compound	symmetry	theory	remark	result
RbNa2SbS4	I-42m, No. 121	r2SCAN+rVV10	-	computed smallest direct band-gap energy Eg,dir 2.73 eV; computed band-gap energy (incl. SOC) 2.72 eV
PbCl2-type BaBrCl	-	hybrid DFT (HSE06)	-	computed smallest direct band-gap energy Eg,dir 5.61 eV; computed band-gap energy (incl. SOC) 5.48 eV; computed smallest direct gap including spin–orbit coupling (SOC) 5.48 eV
KNa2BS3	Pmmn, No. 59	hybrid DFT (HSE06)	-	computed smallest direct band-gap energy Eg,dir 3.69 eV; computed band-gap energy (incl. SOC) 3.53 eV
HgSn2I4	R-3m, No. 166	hybrid DFT (HSE06)	-	computed smallest direct band-gap energy Eg,dir 2.07 eV; computed band-gap energy (incl. SOC) 1.89 eV; computed smallest direct gap including spin–orbit coupling (SOC) 1.89 eV
Na2NpBr6	P42/mnm, No. 136	hybrid DFT (HSE06)	-	computed smallest direct band-gap energy Eg,dir 2.81 eV
Tb2OSeF2	P63/m	hybrid DFT (HSE06)	4f levels left out	computed smallest direct band-gap energy Eg,dir 3.83 eV
RbCdPuS3	P21/m, No. 11	hybrid DFT (HSE06)	-	computed smallest direct band-gap energy Eg,dir 2.07 eV
Cs3B3Se10	P-1, No. 2	hybrid DFT (HSE06)	-	computed smallest direct band-gap energy Eg,dir 2.88 eV; computed band-gap energy (incl. SOC) 2.73 eV
Ca(XeF2)4(AsF6)2	P21	r2SCAN+rVV10	-	computed smallest direct band-gap energy Eg,dir 3.49 eV; computed band-gap energy (incl. SOC) 3.31 eV
Nd3Si2O8Cl	Pnma, No. 62	hybrid DFT (HSE06)	4f levels left out	computed smallest direct band-gap energy Eg,dir 6.06 eV
K3YAc2S6	C2/m	r2SCAN+rVV10	-	computed smallest direct band-gap energy Eg,dir 3.15 eV; computed band-gap energy (incl. SOC) 2.96 eV
C10H13CuN3O7	P-1	r2SCAN+rVV10	-	computed smallest direct band-gap energy Eg,dir 2.07 eV